Simulation summary

We ran DFT-r2SCAN on Ge in hcp Ru at the symmetric tilt grain boundary with boundary plane (10-11) and rotation axis [1-210] (A = 0.66 nm² per solute) (remark: not checked against measurements) and found that its surface segregation energy from a substitutional site in bulk Ru, solute at its most stable site on either fracture surface (negative if bound) is -2.10 eV.